Simulation summary

When a surface O atom (bonded to Si, and to Zn of the adsorbate; 0.2 Å below the adsorbate-free surface's top heavy atom) beside the adsorbed product of the step Zn-O-H* + Hf(NMe2)4 → Zn-O-Hf(NMe2)3* + HNMe2 (earlier: ZnMe2 binds at O-H and loses Me as CH4, then H2O replaces the grafted group's Me with OH, releasing CH4) on OH-terminated α-cristobalite SiO2(101) bearing 4.9 single Si–OH groups per square nanometer (adsorbate coverage of 0.61 per nm²) is calculated with r2SCAN ΔSCF on r2SCAN+rVV10 geometries (remark: its lab check passed, but had no case like this; the product may have lower forms), the BE(O 1s) relative to E_vac of the surface prior to adsorption (single-line experimental calibration) is 536.09 eV, the ΔBE(O 1s) vs. the substrate peak is -1.88 eV, the O 1s core-level shift excluding final-state screening, relative to the same line of the substrate is -1.35 eV and the final-state term of ΔEB(O 1s) relative to the substrate peak is -0.53 eV.